Simulation summary

Ba$_{4}$Be$_{3}$Si$_{20}$ (space group Pm$\bar{3}$n, No. 223) | DFT (r2SCAN) | magnetic moment 0.00 μB per atom
Ba$_{2}$NiAs$_{2}$ (space group C2/m, No. 12) | DFT (r2SCAN) | magnetic moment 0.00 μB per atom
Pd$_{2}$HfO$_{5}$ (space group Pnma, No. 62) | DFT (r2SCAN) | magnetic moment 0.00 μB per atom
HfInBiSe (space group P2, No. 3) | r2SCAN+rVV10 | magnetic moment 0.00 μB per atom
V$_{6}$Fe$_{12}$Ga$_{5}$Ge (space group Pmmm, No. 47) | DFT (r2SCAN) | magnetic moment 0.00 μB per atom
Ca$_{3}$N$_{2}$ (space group C2/m, No. 12) | DFT (r2SCAN) | magnetic moment 0.00 μB per atom
Mn$_{5}$TeCl$_{9}$ (space group P2$_{1}$2$_{1}$2, No. 18) | DFT (r2SCAN) | magnetic moment 0.00 μB per atom
NaBa$_{3}$Ge$_{5}$ (space group Fdd2, No. 43) | hybrid DFT (HSE06) | magnetic moment 0.00 μB per atom